| crystal | symmetry | functional | magnetic moment [μ_B/atom] |
|---|---|---|---|
| Bi1 F3 | Pmmn | r2SCAN | 0.00 |
| Au1 Rb1 Te1 | Pmma | r²SCAN+rVV10 | 0.00 |
| ordered Cs0.5K0.5AuS | Amm2 | r²SCAN+rVV10 | 0.00 |
| Ba1 Ge1 P2 S6 | P2_1 | r²SCAN+rVV10 | 0.00 |
| B1 Cs1 F4 | P4/n | r2SCAN | 0.00 |
| Ba1 Ge1 Zn1 | P6_3/mmc | r2SCAN | 0.00 |
| Ca1 Cl1 P1 Zn1 | P6_3mc | r²SCAN+rVV10 | 0.00 |
| Ba1 F4 O2 Te1 | Cm | r2SCAN | 0.00 |
| Fr2Pb2O3 | I213 | r²SCAN+rVV10 | 0.00 |
| Al6 La1 Rh4 | P-6m2 | r2SCAN | 0.00 |
| Be3 Ir3 Pt1 Tc1 | I4/mmm | r2SCAN | 0.00 |
| Br3 Ga1 H5 N1 | P2_13 | HSE06+D3 | 0.00 |